PBE0-D3(BJ)//ωB97X-D3(BJ) predicts that the gas-phase dissociative ionization e⁻ + HfCl3(OtBu) → HfCl2(OtBu) + Cl⁺ + 2 e⁻ (remark: not checked against measurements) has a thermochemical threshold energy at 0 K of 18.23 eV.
ωB97M-V//ωB97X-D3(BJ) predicts that Ge(SH)2⁺ → SH⁺ + Ge(SH) (gas phase) (remark: not checked against measurements) has a dissociation energy at 0 K of 4.67 eV.
HSE06 ΔSCF predicts that an O atom (bonded to 2 Si at 1.61 to 1.62 Å with an angle of 138°; 0.4 Å into the amorphous HfO2 from the SiO2/HfO2 interface nearest the channel's lower face) in a stack of HfO2/SiO2/Si(110) (remark: atoms' shifts narrowly missed their lab check; one small model of the interface; includes this model's interface dipole) has a core-level O 1s binding-energy shift (relative to the mean line inside the amorphous SiO2 on the channel's upper face) of -0.08 eV.
r2SCAN+rVV10//rev-vdW-DF2 predicts that the reaction Ni(iPr-amd)2* + H* → Ni(iPr-amd)* + HiPr-amd* on Ni-terminated δ-Ni2Si(100) (axes b < a < c) (HiPr-amd: N,N'-diisopropylacetamidine, iPr-amd: N,N'-diisopropylacetamidinate) (remark: this method puts whole depositions too far uphill) has a reaction energy (each species adsorbed separately) of -1.86 eV.
transition-state theory on r2SCAN+rVV10 gives the reaction SH* → S* + H* (decomposition of an adsorbed fragment; the group's H moves to a surface Si atom that is two bonds from its site, and its S atom bonds to a surface Si atom that is two bonds from its site) at the two atoms of one dimer (Si-SH and Si-H) on (001)-(2×1) surface of Si, clean away from the reaction site (periodic surface cell, 2.36 nm²) (remark: this method missed its lab check on barriers; a spin crossing wasn't calculated) a log10 of the rate constant of crossing the barrier in s⁻¹ (from the start of the path, 400 °C) of 7.6, a log10 of the rate constant of crossing the barrier in s⁻¹ (from the start of the path, 600 °C) of 8.7, a log10 of the rate constant of crossing the barrier in s⁻¹ (from the start of the path, 800 °C) of 9.4 and a log10 of the rate constant of crossing the barrier in s⁻¹ (from the start of the path, 1000 °C) of 9.9.
r2SCAN+rVV10 predicts that the reaction Hf* + 4 F* + CH3OH(g) → Hf vacancy + HfF3(OCH3)(g) + HF(g) at a top Hf atom (originally bonded to already come out onto the surface, 6.3 Å from its site, and has 6 F) on surface-fluorinated monoclinic HfO2(-111) (F coverage: 18.3 atoms/nm²) (rebuilt surface, 1.31 nm² simulation cell) (remark: this method missed its lab check on which materials etch; the surface has many rebuilt forms, and lower ones may exist; the surface is metastable, as it has a lower form) has an overall reaction energy per atom removed of 3.22 eV.
B2GP-PLYP-D3(BJ)//ωB97X-D3(BJ) gives electron-impact ion-pair formation from gas-phase Rh(SiH3) giving Rh⁺ + SiH3⁻ (remark: not checked against measurements; an atom's spin-orbit lowering may be too small) a thermochemical threshold energy at 0 K of 8.99 eV.
r2SCAN + one-dimensional multiphonon theory with HSE06 coupling gives P on O's site in alpha-Al2O3 (space group R-3c) (net spin 0 μB at charge +3 and 1 μB at charge +2, in a metastable form at charge +3) (remark: it has rearranged away from the named sites; one charge is never the lowest (negative U); the repulsion is overstated; such values missed their lab check badly, and real capture can be far faster) a direct multiphonon capture cross-section at 300 K (hole capture at charge +2) of 1.6e-20 cm².